First-principles data

When AuSr8N2 (C2/m) is calculated with r2SCAN+rVV10, the Sr–N nearest-neighbor distance is 2.35 Å and the Sr–Au nearest-neighbor distance is 3.08 Å.
We ran r2SCAN meta-GGA on Pt4Mg7Ba3 (C2/m) and found that its Ba 5d projected DOS at the Fermi level (states/eV per Ba atom) is 0.65 and its Pt 5d projected DOS at the Fermi level (states/eV per Pt atom) is 0.14.